{"compound": "O5TaV", "space_group": "P2/m, no. 10", "system": "15 GPa", "method": "PBEsol", "mean electron mass [m_e]": 0.87}
{"compound": "ordered Ge0.75Sn0.25", "space_group": "C2/m, no. 12", "system": "[001], [010] shear strain component = +3%", "method": "LDA", "density of states within about 0.2 eV of the Fermi level [states/eV per atom]": 0.088}
{"compound": "TaTiSi", "space_group": "P3212", "method": "PBE", "density of states within about 0.2 eV of the Fermi level [states/eV per atom]": 0.871}
{"compound": "ordered AgLiCl1.5Br0.5", "space_group": "Pmm2, no. 25", "method": "PBE", "mean electron mass [m_e]": 0.37}
{"compound": "Mo6Ti", "space_group": "Fmmm, no. 69", "system": "under biaxial strain of -2.4% in the (010) plane", "method": "r2SCAN", "density of states within about 0.2 eV of the Fermi level [states/eV per atom]": 0.665}
{"compound": "AlCo2Mo", "space_group": "P4/mmm, no. 123", "system": "cell parameters taken from TiCo2Al", "method": "r2SCAN", "density of states within about 0.2 eV of the Fermi level [states/eV per atom]": 0.476, "mean Fermi velocity [10⁵ m/s]": 2.957, "spin polarisation near the Fermi level [%]": 84.02, "shear modulus (Hill average) [GPa]": 111.0, "Young's modulus (Hill average) [GPa]": 288.8, "elastic constant C11 [GPa]": 433.5}
{"compound": "MgCu2-type BaPd2", "method": "PBEsol", "volume [Å³/atom]": 20.8}
{"compound": "TiAg", "space_group": "P4/nmm", "method": "PBEsol", "density of states within about 0.2 eV of the Fermi level [states/eV per atom]": 0.564, "mean Fermi velocity [10⁵ m/s]": 4.147, "melting point [K]": 1299, "experimental value": "melting point = 1020 °C (γTiCu type, incongruent, peritectic)"}
{"compound": "ReSe4Ti", "space_group": "P-6m2, no. 187", "method": "PBE+D3(BJ)", "density [g/cm³]": 7.535, "mean distance to the nearest neighbour [Å]": 2.533, "lattice constant a [Å]": 3.393, "lattice constant c [Å]": 12.15, "mean distance from the Ti site to its 6 nearest neighbours [Å]": 2.545}
{"compound": "ordered Al0.5Ga0.5P0.25Sb0.75", "space_group": "Amm2, no. 38", "method": "PET-MAD-S 1.6 (machine-learned potential)", "volume [Å³/atom]": 26.8}
{"compound": "ordered Hf0.25Ti0.75O2", "space_group": "Cm, no. 8", "system": "[001], [010] shear strain component = +1.2%", "method": "PBEsol", "energy relative to the unstrained cell [meV/atom]": 0.259, "shear stress [GPa]": 0.564}
{"compound": "Al3GaIn2N6", "space_group": "Cm, no. 8", "system": "[100], [010] shear strain component = +3%", "method": "HSE06@PBE", "calculated band gap [eV]": 2.77}
{"compound": "ordered ZnTe0.25Se0.75", "space_group": "R3m, no. 160", "method": "optB88-vdW", "mean electron mass [m_e]": 0.08}
{"compound": "ordered Hf0.5Ti1.5AlC", "space_group": "P3m1, no. 156", "method": "MACE-MPA-0 (machine-learned potential)", "volume [Å³/atom]": 14.6}
{"compound": "FeP2S6V", "space_group": "C2, no. 5", "system": "under biaxial strain of +1% in the (001) plane", "method": "HSE06", "largest spin moment on one atom [μB]": 3.476}
{"compound": "Sr3NP", "space_group": "Pm-3m", "method": "PBEsol", "Poisson's ratio (Hill average)": 0.186, "longitudinal speed of sound in a polycrystal [km/s]": 5.221, "transverse speed of sound in a polycrystal [km/s]": 3.242, "elastic Debye temperature [K]": 362.8}